First-principles data

| Formula | Symmetry | Method | Result | measured |
|---|---|---|---|---|
| SnCdS₂ (tin cadmium sulfide) | Cm, no. 8 | PBE+D3(BJ) | calculated density 5.563 g/cm3; average nearest-neighbour interatomic distance 2.566 Å; lattice constant a 11.88 Å; b-axis length 3.931 Å; cell parameter along the c axis 3.970 Å; β (conventional cell) 108.0 degrees | - |
| ScInO₃ (scandium indium oxide) | P6₃/mmc, no. 194 | DFT-PBE | calculated density 5.175 g/cm3; average nearest-neighbour interatomic distance 2.132 Å; lattice constant a 3.519 Å; cell parameter along the c axis 12.43 Å; mean distance d_avg of the 5 nearest atoms from the In site 2.092 Å | - |
| RuH3 | R-3c | DFT-PBE | calculated density 6.669 g/cm3; average nearest-neighbour interatomic distance 1.744 Å; lattice constant a 4.360 Å; cell parameter along the c axis 9.445 Å; mean distance d_avg of the 6 nearest atoms from the Ru site 1.744 Å | - |
| cubic LaFeO₃ | - | DFT-PBE | calculated density 6.899 g/cm3; average nearest-neighbour interatomic distance 2.101 Å; lattice constant a 3.880 Å; mean distance d_avg of the 6 nearest atoms from the Fe site 1.940 Å | LaFeO3 (orthorhombic perovskite, Pbnm, Pnma): density 6.705 g/cm³ (powder, XRD Rietveld refinement) |